Calculated properties

pristine platinum (111) surface, one impact of a neutral 6.8 eV Xe atom, incident at 30° from the normal, on a line that passes 0.83 Å from Pt at the top and 1.94 Å from Pt at the top, slab at 0 K, depths below the host's highest atom, negative above it
functional: r2SCAN molecular dynamics
remark: one trajectory, not a mean
kinetic energy of the substrate at t = 348.4 fs: 2.17 eV
kinetic energy of the substrate at t = 390.4 fs: 1.98 eV

a-InGaZnO₄ at a low density of 5.24 g/cm³, O atom (bonded to 2 In and 2 Zn; 3.54 Å from the defect) at an O vacancy (charge 0; the missing O was bonded to 2 In and 1 Zn; nearest metals In at 1.6 Å, In at 1.7 Å, Zn at 2.2 Å, Ga at 3.2 Å and Zn at 3.3 Å)
functional: LAK on r2SCAN geometries
remark: such values missed their lab check; a learned potential made the glass
¹⁷O quadrupole coupling constant (C_Q): -1.78 MHz

F⁻-induced Si–Si bond breaking in water at a SiHF-Si edge position of the H-passivated Si10 cage mimicking Si(100), 3 further explicit waters, etchant at 1 mol/L, associative path
functional: r2SCAN-D4/SMD//B3LYP-D4
remark: this method missed its lab check; B3LYP-D4 and ωB97M-V disagree, so the saddle may be misplaced
maximum Gibbs energy rise from the reactants or any minimum to a later transition state at 25 °C: 50.1 kJ/mol
per-bond log10 TST rate (rate in s⁻¹) for 1 M etchant at T = 25 °C: 4.0

carbon (C) in Fd3̄m, Sc substituting for C at an intrinsic stacking fault (ISF) on (111), charge -1, relative to its site in the bulk
functional: r2SCAN (VASP)
remark: not checked against measurements
E_seg (hexagonal stacking, 0.3 Å from the fault midplane): -1.000 eV
E_seg (hexagonal stacking, 1.8 Å from the fault midplane): 0.019 eV
relative energy of the site with local cubic stacking at a distance of 2.3 Å from the middle of the fault: -0.836 eV
relative energy of the site with local cubic stacking at a distance of 3.9 Å from the middle of the fault: 0.269 eV
relative energy of the site with local cubic stacking at a distance of 10.1 Å from the middle of the fault: 0.000 eV

amorphous In-Ga-Zn oxide (In:Ga:Zn = 4:2:3), In atom (neighbours O at 2.10, 2.19, 2.28, 2.32 and 2.42 Å; H at 1.77 Å; nearest metal Ga at 3.10 Å; 1.77 Å from the defect) at interstitial H (charge -1; as H on metal; nearest metals In at 1.8 Å, In at 2.2 Å, Zn at 2.4 Å, In at 2.5 Å and In at 3.1 Å)
functional: DFT (r2SCAN)
remark: not checked against measurements; a learned potential made the glass; usually not the lowest form at this charge; without the cell's charged background, about 0.2 eV higher per unit of positive charge; with the core hole its sign may differ
In 1s BE shift (initial state only) vs. mean In BE of the defect-free film: 0.45 eV
initial-state contribution to the In 1s binding energy shift, referenced to the same atom with no defect present: -0.25 eV

the gas-phase ion-pair formation e⁻ + SiMe3(Me-amd) → SiMe3⁺ + Me-amd⁻ + e⁻, Me-amd: N,N'-dimethylacetamidinato
functional: PBE0-D3(BJ)//ωB97X-D3(BJ)
remark: not checked against measurements
0 K thermochemical threshold energy: 8.55 eV

clean monoclinic HfO₂(1̄11), ordered monolayer of the carboxylic acid C12H24O2 (R-COOH → RCOO* + H*, R = undecyl, H* on a surface anion), 4.58 molecules per nm², 2 per cell
functional: r2SCAN+rVV10 on rev-vdW-DF2 geometries
remark: not checked against measurements
grafting energy per molecule from the vapour onto the ungrafted surface (favourable when negative): -3.12 eV

interstitial O in amorphous In-Ga-Zn oxide (In:Ga:Zn = 3:1:1), at a site where it rests at charge 0 as a peroxide ion, with O bonded to Ga at 1.95 Å, Zn at 2.14 Å, In at 2.30 Å, and O bonded to Zn at 2.09 Å, In at 2.26 Å, In at 2.43 Å, Fermi level at the conduction band minimum, against ½O2
functional: DD-PBE0
remark: a learned potential made the glass; not checked against measurements, and a related check on crystals missed; one site in one model
E_f (q = 0): 1.01 eV

a-In-Zn-O (cation ratio In:Zn = 1:3), Zn atom (bonded to 4 O; 2.56 Å from the defect) at interstitial H (charge +1; as a hydroxyl; nearest metals Zn at 2.5 Å, Zn at 2.5 Å, Zn at 2.6 Å, Zn at 2.6 Å and Zn at 2.6 Å)
functional: DFT (r2SCAN)
remark: such values missed their lab check; a learned potential made the glass; includes a lasting rearrangement of the glass; the sign means little, as η is near 1
zinc-67 quadrupolar coupling C_Q: -10.7 MHz
electric-field-gradient (EFG) asymmetry η: 0.99

the reaction AlHCl2* → AlCl2* + H* on Al-terminated RuAl(100)
functional: rev-vdW-DF2
remark: this method missed its lab check
barrier height from the adsorbed reactant to the transition state: 1.15 eV
transition-state energy relative to the gas-phase reactant: -1.37 eV

SiOCH model surface of methylated a-SiO₂ (2.8 Si-CH₃/nm², 1.4 OH/nm²), reaction [C2H3O2]* + Ru(acac)3 → acac* + [C2H3O2]Ru(acac)2 (Ru(acac)3 = tris(acetylacetonato)ruthenium) at a full inhibitor layer of acetic acid (bound by AcOH + OH* → C2H3O2* + H2O; 0.7 per nm²), 1.45 nm² cell
functional: HSE06-D3(BJ)//r2SCAN+rVV10
remark: not checked against measurements; a higher saddle may lie on the way; an unconfirmed saddle; one patch of a glass that a learned potential made; the slab may have a lower form
apparent activation energy relative to the separated reactants: 1.41 eV

Pd5SnP in P4/mmm, r2SCAN structure
functional: r2SCAN with spin–orbit coupling + Boltzmann transport with a constant mean free path
remark: the same calculation in r2SCAN missed its lab check; the mean Hall coefficient's sign depends on the scattering that is assumed
weak-field ordinary Hall coefficient at 295 K with the magnetic field along the a axis: -0.624 ×10⁻¹⁰ m³/C
low-field ordinary Hall coefficient RH at 295 K for B ∥ c: -3.08 ×10⁻¹⁰ m³/C
ordinary RH at 295 K (low-field limit, directional average, negative if electron-like): -1.44 ×10⁻¹⁰ m³/C

gas-phase abstraction MoH2Cp2 + CH3 → MoHCp2 + CH4
functional: r2SCAN-D4//ωB97X-D3(BJ)
remark: the same calculation in ωB97M-V missed its lab check on transition metals' reaction enthalpies
enthalpy change of the reaction at 298 K: -139.5 kJ/mol

a-Ga-Zn-O (cation ratio Ga:Zn = 1:2), Zn atom (bonded to 4 O; 3.55 Å from the defect) at an O vacancy (charge 0; the missing O was bonded to 1 Ga and 2 Zn; nearest metals Ga at 1.5 Å, Zn at 1.6 Å, Zn at 2.0 Å, Ga at 3.1 Å and Zn at 3.6 Å)
functional: DFT (r2SCAN)
remark: not checked against measurements; a learned potential made the glass; with the core hole its sign may differ
Zn 1s BE shift (initial state only) vs. mean Zn BE of the defect-free film: 0.28 eV
initial-state contribution to the Zn 1s binding energy shift, referenced to the same atom with no defect present: -0.01 eV

Lu₂PbPd₂ in P4/mbm, r2SCAN structure
functional: r2SCAN with spin–orbit coupling
average Fermi velocity: 5.89 ×10⁵ m/s

dissociative ionization of gaseous GaFI into GaI + F⁺ + 2 e⁻ by electron impact
functional: PBE0-D3(BJ)//ωB97X-D3(BJ)
remark: not checked against measurements
0 K thermochemical threshold energy: 20.67 eV

amorphous In₂O₃ (a-In₂O₃), O atom (of a hydroxyl; neighbours In at 2.17 Å (which has 6 O), In at 2.37 Å (6 O), In at 2.45 Å (5 O); H at 0.976 Å; 0.98 Å from the defect) at an O vacancy holding two H (charge +2; as one H on metal and a hydroxyl; the missing O was bonded to 4 In; nearest metals In at 2.0 Å, In at 2.3 Å, In at 2.4 Å, In at 3.0 Å and In at 3.7 Å)
functional: LAK on r2SCAN geometries
remark: such values missed their lab check; a learned potential made the glass
¹⁷O quadrupole coupling constant (C_Q): -5.74 MHz
electric-field-gradient (EFG) asymmetry η: 0.27

Al-substituted Si₃Ge (P-4m2, 4.17% of the Si sublattice, dopant concentration 1.5×10²¹ cm⁻³), ordered alloy, periodic array of neutral dopants, site beside 2 Si and 2 Ge, at the undoped r2SCAN lattice, site symmetry mm2
functional: DFT (r2SCAN)
remark: not checked against measurements; another form is close in energy, and other methods may prefer it
eigenstrain along the c axis: 0.266 %
relative linear expansion perpendicular to c expected on cell optimization: 0.235 %
Δa/a per unit doping concentration: 1.63 Å3
calculated band gap change due to dopant-induced lattice strain alone: 0.015 eV

gas-phase reaction InH2(CF3) → InH + CHF3
functional: ωB97M(2)//PBE0-D3(BJ)
remark: not checked against measurements
reaction enthalpy ΔHr at T = 298 K: -32.8 kJ/mol

diffusion of the Al vacancy in bulk CoAl
functional: DFT (PBEsol)
remark: the same calculation in r2SCAN missed its lab check; not relaxed in its magnetic state; a lower path may exist
energy barrier for migration: 2.36 eV

a Si vacancy near the interface of HfO2/SiO2 on Si0.75Ge0.25(001) strained to Si, 7.3 Å into the Si0.75Ge0.25 from interface 1, the upper (001) face of Si0.75Ge0.25 against SiO2, at a site bonded to 2 Ge + 2 Si, Fermi level at the VBM of Si0.75Ge0.25, against Si
functional: HISS
remark: one site in one model; not checked against measurements
E_f (q = +2): 4.10 eV

elementary step SiH₂CH₂CHCH₂* → SiHCH₂CHCH₂* + H* at the Co/Si-terminated (100) surface of CoSi
functional: harmonic transition-state theory on optB88-vdW//rev-vdW-DF2
remark: the same calculation in rev-vdW-DF2 missed its lab check on barriers
log10 kf(200 °C) in s⁻¹: 10.6
log10 kf(300 °C) in s⁻¹: 11.1
log10 kf(400 °C) in s⁻¹: 11.5

4H-SiC in P63mc, interstitial C next to interstitial H, 4H polytype, charge 0, Cs symmetry, local vibrational mode: the 6th highest of 7
functional: DFT (r2SCAN)
remark: may lie within the host's longitudinal optical band
vibration angle of the defect's C atom with respect to the c-axis: 90 deg

wurtzite aluminium nitride, defect pair of a Zr atom occupying an Al lattice site and an O atom occupying a N lattice site, charge 0, Cs symmetry
functional: HSE06 at r2SCAN's lattice
remark: the ground state's spin is unsure
⟨d(O–Al)⟩ over 2 Al neighbors of the defect O: 1.826 Å

electron-impact ion-pair formation from gas-phase Rh(CO)(N₂) producing Rh(N₂)⁻ and CO⁺
functional: PBE0-D3(BJ)//ωB97X-D3(BJ)
remark: not checked against measurements
0 K thermochemical threshold energy: 15.29 eV

perovskite-phase YScO₃, stress-free, space group Pnma, pseudocubic axes a ≤ b ≤ c, single domain at 0 K and fixed strain
functional: DFT-LDA
static dielectric constant along a: 22.6
b-axis static k value: 22.6
c-axis static κ: 30.8

pseudomorphic V/Pt(111)
functional: DFT (PBEsol)
remark: the same calculation in r2SCAN+rVV10 missed its lab check on wetting
differential formation energy per atom of monolayer 1, unstrained bulk metal reference (wetting if negative): 0.01 eV
layer-resolved formation energy per atom, ML 2, relative to unstrained bulk metal: -0.19 eV
layer-resolved formation energy per atom, ML 3, relative to unstrained bulk metal: 0.08 eV
Δγ for the first monolayer, bulk-metal reference: 0.03 J/m^2
energy change per atom on swapping the first monolayer with the substrate's outermost layer: -1.48 eV

reaction 2 Rh(CH2CHCH2)(CO)2(g) + 9 AlH(CH3)2(g) → Rh2Al9(s) + 3 C2H2(g) + 4 CO(g) + 2 H2(g) + 9 CH3(g) + 9 CH4(g)
functional: CCSD(T) with measured sublimation enthalpies and rev-vdW-DF2's formation energy of the solid
reaction enthalpy at 298 K: 7.16 eV

the reaction AlHI* → AlH* + I* on Cu(111)
functional: harmonic transition-state theory on rev-vdW-DF2
remark: this method missed its lab check on barriers; an adsorbate has partly split
log10 kf(200 °C) in s⁻¹: 12.0
log10 kf(300 °C) in s⁻¹: 12.0
log10 kf(400 °C) in s⁻¹: 12.1

fragmentation of Si(CH₃)₂(OC(CH₃)(CHC(CH₃)(O))) adsorbed on Ru(0001) into the surface species Si(CH₃)₂ and 2,4-pentanedionate, acac: acetylacetonate
functional: harmonic transition-state theory on RPBE//rev-vdW-DF2
log10 kf(200 °C) in s⁻¹: 8.6
log10 kf(300 °C) in s⁻¹: 9.4
log10 kf(400 °C) in s⁻¹: 10.0
log10 of the backward rate constant in site⁻¹ s⁻¹ at 300 °C and unit coverages: 7.5

first intermediate in the aqueous cleavage of the Si-Si bond of Si(AsH2)(SiH3)(OH)-SiH3 (a cluster model of silicon with arsenic) by HF2⁻, 3 further explicit waters, etchant at 1 mol/L, associative path; at this point: adduct
functional: ωB97M-V/SMD//B3LYP-D4
Si(central)–Si(leaving) Wiberg index: 0.93
charge of the central Si in Knizia's intrinsic atomic orbital scheme: 0.88 e
leaving-silicon IAO charge: 0.34 e
Si-F WBO (newly formed bond): 0.39

N₂O precursor or reactant on an unpassivated cubic TaN (100) surface, distorted, coverage 0.65 per nm², intact
functional: r2SCAN+rVV10
remark: the thin slab distorts; the surface is metastable, as it has a lower form; at best metastable, as a reacted form is lower in r2SCAN+rVV10
d_min(N_ads-Ta_surf): 1.89 Å
d_min(O_ads-Ta_surf): 1.97 Å
largest change in N-O bond length on adsorption: 0.296 Å
maximum change in N–N bond length upon adsorption: 0.249 Å